Computed values

Crystal & System & Theory & Result \\
\hline
single-layer MoS$_2$ loaded with 2.9 nm⁻² of added Cl & recoil ejection of Cl from the surface, Cl atom 4.29 Å below the topmost atom, with 2 Cl-Mo bonds to the surface, 4.789 eV recoil along the outward surface normal, 1.40 nm² cell, 0 K, single trajectory & r²SCAN molecular dynamics & upward displacement of the Cl atom at 10.26 fs 0.51 Å; upward displacement of the Cl atom at 22.49 fs 1.04 Å; upward displacement of the Cl atom at 37.43 fs 1.56 Å; upward displacement of the Cl atom at 55.65 fs 2.07 Å; upward displacement of the Cl atom at 76.33 fs 2.56 Å; upward displacement of the Cl atom at 99.82 fs 3.05 Å \\
Si$_{0.5}$Ge$_{0.5}$(100) (2×1), H-capped on every dimer atom, with 3.3 nm⁻² of the H exchanged for Cl & recoil ejection of Cl from the surface, 1.22 nm² slab at 0 K, outermost Cl with 1 bond to substrate Si, launched at 5.075 eV along the outward normal, single run & r²SCAN molecular dynamics & upward displacement of the Cl atom at 10.13 fs 0.51 Å; upward displacement of the Cl atom at 22.36 fs 1.04 Å; upward displacement of the Cl atom at 35.56 fs 1.51 Å; upward displacement of the Cl atom at 53.16 fs 2.00 Å; upward displacement of the Cl atom at 77.36 fs 2.52 Å \\